According to PBE, hexagonal S4SnTi3V2 (P-6m2, #187) has a bulk modulus K of 130 GPa.
At the r2SCAN level, rhombohedral BBe3C (R-3m, #166) shows a bulk modulus K of 199 GPa.
At the r2SCAN level, hexagonal CuPY (P6_3/mmc, #194) shows a bulk modulus K of 118 GPa.
According to r²SCAN+rVV10, monoclinic Cl6Cs2HgPb (P2_1/m, #11) has a bulk modulus K of 20 GPa.
At the r2SCAN level, monoclinic O11Tl4U3 (C2/m, #12) (nonmagnetic calculation) shows a bulk modulus K of 41 GPa.
At the r2SCAN level, LiLu2In (Fm-3m) shows a bulk modulus K of 56 GPa.
According to r2SCAN, trigonal EuMg2Sb2 (P-3m1, #164) has a bulk modulus K of 42 GPa.
According to r²SCAN+rVV10, rhombohedral FrPo2Sb (R-3m, #166) has a bulk modulus K of 26 GPa.